According to r2SCAN+rVV10, a shorted capacitor of wurtzite Al0.67Sc0.33N (0001) on Pt(111) and under W-ended WN(0001) (8 cation planes thick, ordered alloy with zigzag chains of the rarer cation, fcc Pt and NiAs-type WN strained to fit the film, abrupt single-domain model, polarized toward the top interface, at the interface that the polarization points toward) (remark: not checked against measurements) has a Sc(film)–W(electrode) contacts per unit interface area of 25.3 per nm², a d_min(Sc_film–W_electrode) of 2.78 Å, an interatomic distance averaged over Sc(film)···W(electrode) contacts of 3.68 Å, an Al(film)–W(electrode) contacts per unit interface area of 21.7 per nm², a d_min(Al_film–W_electrode) of 2.92 Å and an interatomic distance averaged over Al(film)···W(electrode) contacts of 3.00 Å.